Simulation summary

formula, system, functional, remark, activation energy from the adsorbed state [eV], energy of the transition state with respect to the separated reactants [eV]
"4H-SiC(0001), with one OH on each top Si atom", "reaction O-H* + Ru(dmbd)(CO)3 → O-Ru(CO)3(dmbd·H)* (Ru(dmbd)(CO)3 = tricarbonyl(2,3-dimethylbutadiene)ruthenium), 0.98 nm² cell", HSE06-D3(BJ)//r2SCAN+rVV10, r2SCAN+rVV10 missed its lab check on barriers; on the hexagonally stacked one of this polytype's two terraces, 2.13, 1.50